Simulation summary

Compound & System & Theory & Remark & IR intensity per cell with the field normal to the surface [km/mol] \\
\hline
(101) surface of α-cristobalite SiO$_{2}$ with 4.9 Q³ silanols/nm² & band of the skeletal bend at N bonded to two C and Hf (mixed with the rock of CH3 bonded to C; the highest in wavenumber of 3 such; one mode per cell) at the reacting site after the step O-H* + Hf(NEt2)4 → O-Hf(NEt2)3* + HNEt2, slab model with a cell area of 1.6 nm² & rev-vdW-DF2 & not checked against measurements; the product may have lower forms & 3.7 \\